Calculated properties

## cyclo[C(CH2CH3)(O)CCHCHCH] adsorbed on Ru(10-15)
rev-vdW-DF2 results
remark: this method missed its lab check
formation energy (against CH4(g), H2O(g) and H2(g)): 5.44 eV